Within r2SCAN meta-GGA, wurtzite ZnS with 25% Cd on the cation sublattice (stress-free, one quasi-random Zn36Cd12S48 cell) (remark: not checked against measurements) is found to have a static dielectric constant perpendicular to c at fixed strain of 8.51, a static dielectric tensor component ε33 at fixed strain of 9.05, an in-plane optical dielectric constant (perpendicular to c) of 5.38 and an electronic dielectric constant along [0001] of 5.48. Within transition-state theory on optB88-vdW//r2SCAN+rVV10 (no better than guessing on published processes), the initial uptake of (1-ethyl-1,4-cyclohexadiene)(ethylbenzene)ruthenium after the inhibitor acetic acid (100 Pa; a full layer wherever it stays) on pristine Ru(0001) compared to a-SiO₂ with a surface OH density of 4.1 per nm² (precursor at 10 Pa) (remark: r2SCAN+rVV10 missed its lab check on sticking probabilities; first steps on ideal surfaces, not a film's selectivity; one patch of a glass that a learned potential made; the reference surface relaxed to a lower form; the slab has a lower form; this approach missed its lab check on selectivity; uptake on Ru(0001) is rough; uptake on SiO2 is rough) is found to have an orders of magnitude by which uptake on Ru(0001) is faster than on SiO₂ at 150 °C of -11.7. Within PBE0-D3(BJ)//ωB97X-D3(BJ), the gas-phase dissociative ionization e⁻ + Ta(NMe2)4 → Ta(NMe2)3⁺ + NMe2 + 2 e⁻ (remark: not checked against measurements) is found to have a thermochemical threshold at 0 K of 8.41 eV. SiCl4 adsorbed on Ru(0001) was studied in rev-vdW-DF2, where its closest Cl(ads)–Ru(surf) contact equals 2.65 angstrom and its longest chlorine-silicon bond length in the adsorbate equals 2.06 angstrom. *SiClI₃ → *SiI₃ + *Cl on the Ni/Si-terminated NiSi(111) facet was studied in rev-vdW-DF2 (remark: this method missed its lab check; the path may rise further; a lower path, on which other bonds change too, may exist; only an estimate, as no saddle converged), where its activation energy (Ea) relative to the adsorbed reactant state equals 0.36 eV and its transition-state level on the energy profile, with the gas-phase reactant as zero equals -0.41 eV. perovskite CaHfO3 ((001) film at -2% biaxial strain, space group P21/m) was studied in r2SCAN+rVV10 (remark: not checked against measurements), where its normalised weight w_O at the valence band edge equals 0.94, its normalised weight w_Hf at the valence band edge equals 0.05, its CBM Hf fraction equals 0.83, its CBM Ca fraction equals 0.09 and its CBM O fraction equals 0.08. An ordered monolayer of the sulfonic acid C8H18O3S (R-SO3H → RSO3* + H*, R = octyl, H* on a surface anion) on clean monoclinic HfO₂(001) (2.53 molecules per nm², 2 per cell) was studied in BEEF-vdW on rev-vdW-DF2 geometries (remark: not checked against measurements; includes a rearrangement of the surface), where its per-molecule reaction energy ΔEr (from the uncoated surface and gaseous reactant, ΔEr < 0 favorable) equals -2.95 eV. the gas-phase reaction Y(tfac)3 → Y(tfac)2 + tfac (tfac: trifluoroacetylacetonato) was studied in a collision-limit estimate on r2SCAN-D4//PBE0-D3(BJ) (remark: not checked against measurements; the functionals disagree widely; the program warned about an electronic state), where its log10 of the upper limit to the high-pressure-limit rate constant (s⁻¹) at 200 °C equals -29.8, its log10 of the upper limit to the high-pressure-limit rate constant (s⁻¹) at 300 °C equals -20.9 and its log10 of the upper limit to the high-pressure-limit rate constant (s⁻¹) at 400 °C equals -14.7. A free-standing 2.96 nm thick (100) film of CoAl (space group Pm-3m) (21 atomic layers, both faces Al-terminated) was studied in r2SCAN on rescaled PBEsol geometries (remark: this method missed its lab check on elements' work functions), where its work function equals 3.73 eV. An O atom (neighbours Ga at 1.91 Å (which has 3 O), Zn at 1.97 Å (4 O), Zn at 2.04 Å (4 O), In at 2.47 Å (6 O); 3.07 Å from the defect) at an O vacancy (charge +1; the missing O was bonded to 1 In and 2 Ga; nearest metals Ga at 1.6 Å, Ga at 2.8 Å, In at 2.8 Å, In at 2.9 Å and Zn at 3.2 Å) in amorphous oxide with a metal composition of In:Ga:Zn = 1:2:1 was studied in HSE06 on r2SCAN geometries (remark: a learned potential made the glass; this form is never the stable one in HSE06), where its s-orbital spin population in the atom's PAW sphere equals 0.005 electrons and its p spin population ρp inside the atom's PAW sphere equals 0.050 electrons. An O atom (neighbours Ga at 1.87 Å (which has 4 O), Ga at 1.96 Å (4 O), In at 2.18 Å (5 O); 2.03 Å from the defect) at an O vacancy holding one H (charge +1; as H on metal; the missing O was bonded to 1 In, 2 Ga and 1 Zn; nearest metals Ga at 2.0 Å, Ga at 2.2 Å, Zn at 2.2 Å, In at 2.6 Å and Ga at 2.9 Å) in amorphous oxide with a metal composition of In:Ga:Zn = 2:3:1 was studied in LAK on r2SCAN geometries (remark: such values missed their lab check; a learned potential made the glass; includes a lasting rearrangement of the glass), where its C_Q(¹⁷O) equals 5.61 MHz and its asymmetry parameter of the nuclear quadrupole interaction equals 0.26. Within r2SCAN+rVV10, the reaction O-[C6H15Si]* + Hf(NMe2)4 → O-Hf(NMe2)3* + [C6H15Si]NMe2 (Hf(NMe2)4 = tetrakis(dimethylamido)hafnium) at a full inhibitor layer of butyl(dimethylamino)dimethylsilane (bound by SiMe2(nBu)(NMe2) + H* → SiC6H15* + C2H7N; 2.1 per nm²), less one molecule per cell, on amorphous SiO₂ with 4.1 OH per 100 Å² of surface (1.45 nm² cell) (remark: not checked against measurements; an unconfirmed saddle; one patch of a glass that a learned potential made; the slab has a lower form) is found to have a saddle-point energy relative to the isolated reactants of 0.78 eV and an energy barrier with respect to the adsorbed state of 1.90 eV.